Compound	Case	Theory	Remark	d(O–Zn) [Å]	O–Mo bond length to the adsorbate [Å]
clean wurtzite ZnO(10$\bar{1}$0)	surface O atom (bonded to 2 Zn, and to Mo of the adsorbate; level with the adsorbate-free surface's top heavy atom) beside intact adsorbed MoF6, adsorbate coverage of 0.75 per nm²	r2SCAN+rVV10	at best metastable, as a reacted form is lower; a bond of the surface opens	2.06	1.80